Simulation summary

We ran GGA-PBEsol on Sn2V (0001) in P6_222, hexagonal (9.7 Å film) (remark: doubtful) and found that its mean distance to the nearest neighbour is 2.790 Å, its distance between the film's outermost nuclei is 7.644 Å and its shortest distance between two atoms is 2.713 Å.